Calculated properties

When Mo5NbW4 (space group P4/mmm) (-1% [001] uniaxial strain) is calculated with r²SCAN (remark: doubtful), the electronic density of states near the Fermi level (within about 0.2 eV) is 0.569 states/eV per atom.
We ran HSEsol on HfO3Sr (space group Cmcm) (+2% [100] uniaxial strain) and found that its theoretical electronic band gap is 4.91 eV. Experimentally, unstrained HfO3Sr (cubic perovskite, Pm-3m) has a band gap of 6.1 eV.